1. m-HfO2, Ta_Hf–H_i center, charge -1, spin 1/2, about C1 symmetry, nucleus: Ta with 1 H at 1.79 Å and 7 O at 2.07 to 2.31 Å, part of the defect and with the most spin: DD-PBE0 on HSE06 geometries (remark: transition-metal guests' couplings missed their lab check; the orbital term is left out, and may be large; the isotropic part lacks core polarization) axial ¹⁸¹Ta hyperfine coupling b (A∥ = a + 2b) -70.3 MHz